Simulation summary

According to DD-PBE0 on HSE06 geometries, nitrogen at the oxygen position neighboring nitrogen at the oxygen position in wurtzite ZnO (P63mc, #186) (charge -1, spin 1/2, about Cs symmetry, nucleus: Zn with 1 N at 1.94 Å and 3 O at 1.99 to 2.02 Å, 1.94 Å from the atom with the most spin, mean of 2 alike) (remark: the isotropic part lacks core polarization) has an isotropic ⁶⁷Zn hyperfine coupling a of 1.73 MHz and an axial ⁶⁷Zn hyperfine coupling b (A∥ = a + 2b) of 2.87 MHz.
According to HSE06, manganese at the gallium position in indium gallium zinc oxide InGaZnO4 (P2/m, #10) (Ga and Zn ordered in rows, charge +1, spin 3/2, about Cs symmetry, nucleus: Zn with 4 O at 1.96 to 2.04 Å, 3.36 Å from the atom with the most spin, mean of 2 alike) (remark: the isotropic part lacks core polarization) has an isotropic ⁶⁷Zn hyperfine coupling a of 2.87 MHz and an axial ⁶⁷Zn hyperfine coupling b (A∥ = a + 2b) of 0.24 MHz.